First-principles data

Task: estimate the r2SCAN, by a search for non-collinear orders result for perovskite CaFeO3 (space group Pnma, #62).
Answer: net magnetic moment (non-collinear calculation) 3.89 μB per formula unit

Task: estimate the HSE06, as a correction to r2SCAN result for the (100) surface of cubic BaSnO3 (space group Pm-3m) (remark: from the mean of two faces 2.0 eV apart).
Answer: HSE06 electron affinity 3.16 eV and HSE06 ionisation potential (IP) 5.67 eV
When BaSnO3 (Pm-3m) is measured, the electron affinity is 3.91 eV and the ionisation energy is 7.01 eV.

Q: What does DFT (r2SCAN) give for ScCo47Ga16 (space group Fmm2, #42)?
A: The G is 87 GPa and the tensile modulus is 224 GPa.

Q: What does DFT (r2SCAN) give for the (001) FeB-type ZrSi surface?
A: The work function is 3.5 eV.

Task: estimate the r2SCAN+rVV10 result for GdFe5Si3 (space group P4/mmm, #123).
Answer: elongation of the equilibrium morphology 1, flatness of the equilibrium crystal habit 1.15, dominant facet family's share of the equilibrium crystal shape (ECS) area 25 %, Wulff-shape surface energy Σγ_hkl A_hkl/ΣA_hkl 2.049 J/m², formation energy E_f of 5 nm NPs -0.164 eV per atom and sphericity (Wulff construction) 0.97

Q: What does r2SCAN+D4 give for TiS5 (space group Cmcm, #63)?
A: The average volume per atom is 20 Å^3/atom.

Task: estimate the DFT (r2SCAN) result for a neutral N vacancy in Ti9C2N4 (space group P-3c1, #165) (N-rich conditions).
Answer: formation energy E_f 3.8 eV

Q: What does DFT (r2SCAN) give for the (321) V5Ge3 surface (space group I4/mcm, #140)?
A: The work function is 4.2 eV.